First-principles data

| compound | symmetry | method | me* [m0] |
|---|---|---|---|
| AgTlInAlF6 | F-43m | DFT-PBEsol | 0.53 |